crystal  symmetry  case  functional  energy of substitution [eV]
hexagonal MoS2Se2Ta  P-6m2, no. 187  Nb atom occupying a Ta lattice site, 1 out of 4  optB88-vdW  0.04